DFT results

We ran r2SCAN meta-GGA on rhombohedral BiMgSc2O6 (space group R3) and found that its Bi-site V_zz is 6.47 ×10²¹ V/m², its η_Q(Bi) is 0.00, its size of the Bi NMR quadrupolar coupling C_Q is 66.0 MHz, its maximum bismuth nuclear quadrupole resonance (NQR) frequency is 11.0 MHz, its Mg-site V_zz is 0.47 ×10²¹ V/m² and its η_Q(Mg) is 0.00.

We ran r2SCAN meta-GGA on hexagonal La3AgSnS7 (space group P63) and found that its Ag-site V_zz is 16.3 ×10²¹ V/m², its η_Q(Ag) is 0.00, its La-site V_zz is -6.62 ×10²¹ V/m², its η_Q(La) is 0.98, its size of the La NMR quadrupolar coupling C_Q is 33.0 MHz and its maximum lanthanum nuclear quadrupole resonance (NQR) frequency is 6.33 MHz.

We ran r2SCAN meta-GGA on hexagonal YMg2Al6 (space group P6/mmm) and found that its Al-site V_zz is 2.26 ×10²¹ V/m², its η_Q(Al) is 1, its size of the Al NMR quadrupolar coupling C_Q is 8.01 MHz and its maximum aluminum nuclear quadrupole resonance (NQR) frequency is 2.12 MHz.

When tetragonal SrCoNiAs2 (space group I-4m2) is calculated with r2SCAN meta-GGA, the As-site V_zz is 4.84 ×10²¹ V/m², the η_Q(As) is 0.12, the size of the As NMR quadrupolar coupling C_Q is 36.4 MHz and the maximum arsenic nuclear quadrupole resonance (NQR) frequency is 18.2 MHz.

We ran r2SCAN+rVV10 on SrCI (space group C2/m) and found that its I-site V_zz is -4.15 ×10²¹ V/m², its η_Q(I) is 0.37, its size of the I NMR quadrupolar coupling C_Q is 69.0 MHz and its maximum iodine nuclear quadrupole resonance (NQR) frequency is 20.2 MHz.

We ran r2SCAN meta-GGA on Cu2CdSiTeSe3 (space group Cm) and found that its Si-site V_zz is -0.29 ×10²¹ V/m², its η_Q(Si) is 0.31, its Te-site V_zz is 38.8 ×10²¹ V/m² and its η_Q(Te) is 0.43.

We ran r2SCAN meta-GGA on tetragonal LaYRh2B2N2 (space group P4mm) and found that its Rh-site V_zz is 20.5 ×10²¹ V/m² and its η_Q(Rh) is 0.06.

We ran r2SCAN+rVV10 on orthorhombic K2PtAs2 (space group Cmcm) and found that its As-site V_zz is 13.6 ×10²¹ V/m², its η_Q(As) is 0.11, its size of the As NMR quadrupolar coupling C_Q is 102 MHz and its maximum arsenic nuclear quadrupole resonance (NQR) frequency is 51.3 MHz.